Simulation summary

| Compound | Functional | Result |
|---|---|---|
| gas-phase reaction ZrCl₂I₂ + HI → ZrClI₃ + HCl | ωB97X-D3(BJ) | reacting Zr-Cl bond length in reactant 1 2.31 angstrom; Mayer bond index for the Zr-Cl bond that reacts in the first reactant 1.14; net charge on the Zr atom in reactant 1 by Hirshfeld partitioning 0.48 e; R_H–I (reacting bond in reactant 2) 1.61 angstrom; H–I Mayer bond order in the second reactant (reacting bond) 0.99 |
| gas-phase ligand exchange Zr(N(CH3)2)4 + AlCl3 → Zr(N(CH3)2)3Cl + Al(N(CH3)2)Cl2 | ωB97X-D3(BJ) | Zr-Cl bond length in the first product (bond formed by the reaction) 2.42 angstrom; Mayer bond order between the newly bonded Zr and Cl atoms in the first product 0.97; Hirshfeld charge of Zr in the first product 0.62 e; Al-N distance (new bond, second product) 1.75 angstrom; Mayer bond order between the newly bonded Al and N atoms in the second product 1.25; net charge on Al in the second product from Hirshfeld population analysis 0.55 e |